r2SCAN+rVV10 gives a neutral Zr vacancy (V_Zr) in zirconium tin selenide ZrSn2Se6 (P-3m1) (36-atom supercell, elemental reference states) a formation energy of 7.34 eV.